Task: estimate the r2SCAN result for tetragonal ScIr2Ga7 [I4/mmm, tetragonal].
Answer: resistivity–mean free path product along the worst axis 15.0 ×10⁻¹⁶ Ω m²

Q: What does r2SCAN give for tetragonal ordered Mg0.5Zn1.5Zr [P4/mmm, tetragonal]?
A: The resistivity–mean free path product along the worst axis is 24.8 ×10⁻¹⁶ Ω m² and the transport spin polarisation is -11 %.

Q: What does r2SCAN give for rhombohedral Ti2SbS [R3m, rhombohedral]?
A: The resistivity–mean free path product along the worst axis is 13.9 ×10⁻¹⁶ Ω m².

Task: estimate the r2SCAN result for orthorhombic Li2Tm3Ge3 [Cmcm, orthorhombic].
Answer: resistivity–mean free path product along the worst axis 106 ×10⁻¹⁶ Ω m² and transport spin polarisation 37 %